According to r2SCAN+D4, Ag substituting for Zn in BaCaZn (P4/nmm) (1 in 8) has a substitutional energy of -0.03 eV.
According to HISS, a neutral Bi vacancy (site 1 of 2) in Pd3Bi (Pmma, no. 51) (cell size N_atoms = 32) has a density of states within about 0.4 eV of the Fermi energy of 0.341 states/eV per atom.
According to LDA, Cl substituting for S (next to 3 Cu and 1 Si) in Cu2SiS3 (Cm) (1 in 18) (remark: doubtful: the moment doesn't fit the electron count, so bands are partly filled on this k-mesh) has a total magnetization of the cell of 0.886 μB and a max. atomic spin moment ms of 0.150 μB.
According to LDA, substitutional Sn on the Bi site in Y2BiO2 (I4/mmm, no. 139) (1 of 5 replaced) (remark: doubtful: it includes the strain energy of another functional's geometry) has a substitutional energy of 0.67 eV.